formula, space group, system, method, remark, net magnetization [μB per atom]
cubic intermetallic ErNi4In, "F-43m, No. 216", at the lattice parameters of ErNi4Au, DFT (PBEsol), "doubtful: the run may have ended in a false, metastable or unconverged electronic or spin state", 0.48